Computed values

| Formula | Symmetry | Functional | Result |
|---|---|---|---|
| La3SbP2 | Immm | HSE06 hybrid DFT | computed band gap in the presence of spin-orbit coupling 0.00 eV |
| PdPtAgIn | F-43m | r2SCAN meta-GGA | interband imaginary permittivity ε″ at 3 eV 7.3; interband imaginary permittivity ε″ at 5 eV 5.5 |
| Rb2N2Se | C2/c | r2SCAN + SOC | valence-band spin-splitting energy 0.00 meV; valence-band spin-splitting coefficient α 0.00 eV Å; SOC-induced conduction-band spin splitting 0.00 meV; coefficient α of the linear-in-k spin splitting in the conduction band 0.00 eV Å |
| BiTiRuO6 | P312 | r2SCAN meta-GGA | largest magnetic moment from the spin density integrated over an atomic sphere 1.54 μ_B |
| Bi2Te7Cl8 | P-1 | r2SCAN+rVV10 | elastic constant C24 4.1 GPa; elastic constant C25 0.6 GPa; elastic constant C26 -2.1 GPa; elastic constant C34 0.5 GPa; elastic constant C35 -2.9 GPa; elastic constant C36 2.4 GPa |
| PtGe2Te2S2 | C2/m | r2SCAN+rVV10 | electric field gradient Vzz at S -14.1 ×10²¹ V/m²; S quadrupolar asymmetry parameter ηQ 0.83; magnitude of e²qQ/h at the S site 23.7 MHz; highest S NQR frequency 13.1 MHz |
| NpFeRh2 | P4/mmm | r2SCAN meta-GGA | color coordinate L* 78; CIE 1976 a* coordinate -2; CIE b* 4; chroma C* 4 |
| Sr2AuO3 | Immm | r2SCAN meta-GGA | n(Au 5d) per atom summed over filled states 9.2; occupied Au 5d band center relative to the Fermi level -5.22 eV; n(O 2p) per atom summed over filled states 5.2; occupied O 2p band center relative to the Fermi level -4.11 eV |
| CsMoH2Cl8 | P-1 | r2SCAN+U+rVV10 | m* of holes at 7° from the c-axis 4.8 m_e; valence-band hole effective mass at an angle of 8° to the reciprocal axis a* 18 m_e; hole mass 16° off the (010) normal 32 m_e |
| Zr3Ru2Ir | P4/mmm | r2SCAN meta-GGA | computed energy gap 0.00 eV |
| TaVPd4 | Pmmm | r2SCAN meta-GGA | Ta 5d PDOS at EF (states/eV/Ta atom) 0.84; V 3d PDOS at EF (states/eV/V atom) 1.17; Pd 4d PDOS at EF (states/eV/Pd atom) 0.26 |
| Cu6Au5Ga | Cmmm | r2SCAN meta-GGA | color coordinate L* 85; CIE 1976 a* coordinate 5; CIE b* 13; chroma C* 14 |
| ordered Sr0.75Ca0.25S | Cmmm | r2SCAN+rVV10 | elastic constant C11 104 GPa; elastic constant C12 19.5 GPa; elastic constant C13 45.5 GPa; elastic constant C22 130 GPa; elastic constant C23 19.8 GPa; elastic constant C33 103 GPa |
| K2Y4Cu4Se9 | C2/m | r2SCAN meta-GGA | mean atomic volume 23.9 Å^3/atom |
| MgMnTi2O6 | R3 | r2SCAN+U shifted to the HSE06 gap | refractive index at 589 nm (E ⊥ c) 2.30; n (E ∥ c, λ = 589 nm) 2.14 |
| Fe2ScO2(BO3) | Pbam | r2SCAN+U shifted to the HSE06 gap | optical absorption edge at 1 μm⁻¹ (direct transitions only) 3.68 eV; computed excess of the optical onset over the energy gap 0.84 eV; optical absorption edge at 10 μm⁻¹ (direct transitions only) 4.38 eV; α at 589 nm (direct transitions only) 0.00 per μm; η_max of an ideal 0.5 μm thick solar cell (direct transitions only) 1.1 % |
| Na2BaPbO4 | I-42m | r2SCAN shifted to the HSE06 gap | static index of refraction (electronic only) 1.92; electronic contribution to the dielectric constant 3.68; refractive index at 589 nm 2.01; optical birefringence (λ → ∞) 0.012; optical anisotropy Δn (589 nm) 0.004; Abbe value 12 |
| Ba6NiAgAu2 | R3 | r2SCAN meta-GGA | mean atomic volume 42.9 Å^3/atom |
| C18H10BrFNNiS10 | P1 | r2SCAN+rVV10 shifted to the HSE06 gap | RI at 589 nm (36° from the c axis) 1.79; real part of the refractive index at 589 nm with the electric field 27° off the b axis 1.89; refractive index at 589 nm for light polarized at 22° to a 2.32 |
| Sr2GeO4 | Pna21 | r2SCAN meta-GGA | average Bader volume per Sr atom 16.8 Å³; average Bader volume per Ge atom 7.8 Å³; average Bader volume per O atom 15.7 Å³ |
| Eu3PbN | Pm-3m | r2SCAN+rVV10 | interband imaginary permittivity ε″ at 0.5 eV 17; interband imaginary permittivity ε″ at 0.75 eV 8.2; interband imaginary permittivity ε″ at 1 eV 7.2; interband imaginary permittivity ε″ at 1.25 eV 8.6; interband imaginary permittivity ε″ at 1.5 eV 9.7; interband imaginary permittivity ε″ at 2 eV 13 |
| Mg3Zn2In | Cmmm | r2SCAN meta-GGA | unscreened plasma frequency 8.75 eV; Fermi-surface rms average of vF 13.1 ×10⁵ m/s; interconnect figure of merit ρλ 8.76 ×10⁻¹⁶ Ω m²; minimum unscreened plasma frequency 8.65 eV; ħω_p (max) 8.94 eV; best-axis ρλ 8.49 ×10⁻¹⁶ Ω m² |
| La3Ga2Al | P4/mmm | r2SCAN meta-GGA | worst-axis resistivity scaling figure of merit ρ0 × λ 35.7 ×10⁻¹⁶ Ω m² |
| Ti2TaW | Imma | r2SCAN meta-GGA | average Bader volume per Ti atom 13.0 Å³; average Bader volume per Ta atom 19.3 Å³; average Bader volume per W atom 22.8 Å³ |